AgAu4Sr (No. 216) by PET-MAD-S 1.6 (machine-learned potential) -> min. optical phonon freq. at Γ (imag. as negative) 52.31 cm-1
Cr5Pt (No. 65) by r²SCAN (remark: doubtful) -> min. optical phonon freq. at Γ (imag. as negative) 92.13 cm-1
NaLiAu2F8 (C2/m), +3.6% biaxial strain in the (001) plane by PBEsol (remark: doubtful: two programs disagree under PBEsol) -> min. optical phonon freq. at Γ (imag. as negative) -104.1 cm-1
ordered MgS0.5Te0.5 (No. 156), -1% uniaxial deformation along [0001] by PBEsol -> min. optical phonon freq. at Γ (imag. as negative) 27.78 cm-1
Al2As4BGa (No. 38) by PET-OMAD-S (machine-learned potential) -> min. optical phonon freq. at Γ (imag. as negative) 44.50 cm-1, lattice thermal conductivity (κ_xx + κ_yy + κ_zz)/3 at 300 K 24.85 W/(m·K), lattice thermal conductivity (κ_xx + κ_yy + κ_zz)/3 at 300 K with one isotope per element 25.13 W/(m·K)
AcScTeO6 (P312), +2% uniaxial strain along [0001], other dimensions held by PBEsol -> min. optical phonon freq. at Γ (imag. as negative) 98.06 cm-1
AlF6NaTl2 (No. 225) by SevenNet-l3i5 (machine-learned potential) -> min. optical phonon freq. at Γ (imag. as negative) 47.53 cm-1
Al4Co3Rh (No. 123) by PET-OMat-S (machine-learned potential) -> min. optical phonon freq. at Γ (imag. as negative) 111.9 cm-1
GeSi5 (No. 119) by r²SCAN -> min. optical phonon freq. at Γ (imag. as negative) 117.8 cm-1, lattice thermal conductivity (κ_xx + κ_yy + κ_zz)/3 at 300 K 68.75 W/(m·K), κ_L perpendicular to c at 300 K 74.43 W/(m·K), lattice thermal conductivity (κ_xx + κ_yy + κ_zz)/3 at 300 K with one isotope per element 76.78 W/(m·K)
IrNi2PdSi2 (No. 99) by SevenNet-l3i5 (machine-learned potential) -> min. optical phonon freq. at Γ (imag. as negative) 83.50 cm-1
Al4HfTa2 (No. 139) by PBEsol -> min. optical phonon freq. at Γ (imag. as negative) 78.52 cm-1, ab-plane electron-phonon resistivity at 300 K 47.37 μΩ cm, phonon contribution to the c-axis resistivity at 300 K 34.71 μΩ cm, λ 0.215, electronic mean free path ℓ at 300 K 9.776 nm
AlAs3Ga2 (No. 21) by PBEsol -> min. optical phonon freq. at Γ (imag. as negative) 71.43 cm-1
AlCdN3Si (No. 4), +1.5% isotropic strain within the (100) plane by HSE06 -> min. optical phonon freq. at Γ (imag. as negative) 112.7 cm-1
NaAsTi2O6 (C2/m) by PBEsol -> min. optical phonon freq. at Γ (imag. as negative) -136.2 cm-1, direction-averaged optical dielectric constant 5.586, long-wavelength index of refraction (isotropic average) 2.364
HfNRu (No. 129) by PET-MAD-S 1.6 (machine-learned potential) -> min. optical phonon freq. at Γ (imag. as negative) 92.13 cm-1
Cu2LaLuO2Se2 (No. 99), +2% biaxial strain in (100), no Poisson relaxation by r²SCAN+D4 -> min. optical phonon freq. at Γ (imag. as negative) 37.81 cm-1, direction-averaged optical dielectric constant 7.293, long-wavelength index of refraction (isotropic average) 2.700